Compound	System	Method	Remark	Hafnium 4f7/2 core-electron binding energy shift (ΔCEBE) from the same level in the substrate [eV]	Initial-state contribution to the substrate-referenced hafnium 4f7/2 binding-energy shift [eV]	Core-hole screening contribution to the Hf 4f7/2 BE shift relative to the substrate signal [eV]
fluorine-terminated m-HfO₂(001) with a bridging F density of 7.6 nm⁻²	surface Hf atom (bonded to 4 O and 2 F, and to N of the adsorbate; 0.9 Å below the adsorbate-free surface's top heavy atom) beside intact adsorbed SiMe3(NMe2), coverage 0.95 per nm²	r2SCAN ΔSCF on r2SCAN+rVV10 geometries	its lab check passed, but had no case like this; one of several forms of this termination; the surface is metastable, as it has a lower form; less sure for a transition metal in a compound	0.09	-0.06	0.15